Simulation summary

When the surface reaction Al(CH3)2Cl2_ads → Al(CH3)Cl2_ads + CH3_ads on NiAl(100), Al termination is calculated with rev-vdW-DF2 (remark: the barrier may be too low, as DFT didn't follow the whole path), the r(Al···C) of the scissile bond in the transition structure is 2.27 Å, the imaginary frequency of the transition state (magnitude, rigid slab) is 40 cm-1, the transition-state net Bader charge of the adsorbate is -1.23 e and the ZPVE correction to the forward barrier height is 0.00 eV.
When the reaction Al(CH3)Br* → AlBr* + CH3* on Al-terminated D023-ZrAl3(110) is calculated with rev-vdW-DF2, the r(Al···C) of the scissile bond in the transition structure is 2.51 Å, the imaginary frequency of the transition state (magnitude, rigid slab) is 83 cm-1, the transition-state net Bader charge of the adsorbate is -0.83 e and the ZPVE correction to the forward barrier height is -0.01 eV.
We ran rev-vdW-DF2 on the step Al(N,N'-dimethylacetamidinate)(CH3)* → Al(N,N'-dimethylacetamidinate)* + CH3* on Cu(111) (Me-amd: N,N'-dimethylacetamidinate) and found that its r(Al···C) of the scissile bond in the transition structure is 2.98 Å, its imaginary frequency of the transition state (magnitude, rigid slab) is 85 cm-1, its transition-state net Bader charge of the adsorbate is 0.70 e and its ZPVE correction to the forward barrier height is -0.02 eV.
We ran rev-vdW-DF2 on the reaction Al(CH3)2Cl* → Al(CH3)Cl* + CH3* on Al-terminated Al3Ti(110) precovered with 17.1 Al per nm² (1.4 nm² cell) (remark: the barrier may be too high, as the path starts above the reactants' lowest state) and found that its r(Al···C) of the scissile bond in the transition structure is 2.50 Å, its imaginary frequency of the transition state (magnitude, rigid slab) is 92 cm-1, its transition-state net Bader charge of the adsorbate is -0.98 e and its ZPVE correction to the forward barrier height is -0.02 eV.